DFT results

orthorhombic perovskite MgO3Ti [Pnma] by evGW@r2SCAN => calculated bandgap 5.0 eV [experimental value: MgO3Ti (geikielite, R-3): band gap 3.7 eV]